DFT results

We ran r²SCAN on LaMgPd4Ga2 (R-3m) and found that its energy of formation is -0.76 eV per atom.

We ran r²SCAN on CaCu9Al4 (I4/mcm) and found that its energy of formation is -0.25 eV per atom.